Calculated properties

crystal & symmetry & system & functional & bulk modulus K [GPa] \\
\hline
trigonal Be2Ge2NbY & P-3m1, No. 164 & - & PET-OMAD-S (machine-learned potential) & 127 \\
tetragonal AsGaInP & P-4m2, No. 115 & superlattice, 2/2 stacking & PET-OMAD-S (machine-learned potential) & 64 \\
monoclinic GeSi3TaW & Cm, No. 8 & - & PET-MAD-S 1.6 (machine-learned potential) & 169 \\
triclinic Mg2S2SeTeZn2 & P1, No. 1 & superlattice, 2/2 stacking & PET-MAD-S 1.6 (machine-learned potential) & 55 \\